compound	theory	closest C(ads)–Rh(surf) contact [Å]	longest C-N bond length in the adsorbate [Å]	C-C bond length of the adsorbed species [Å]	r(C–H) within the adsorbate [Å]
CNC(CH3)NC/Rh(111) adsorption system	rev-vdW-DF2	2.01	1.34	1.49	1.10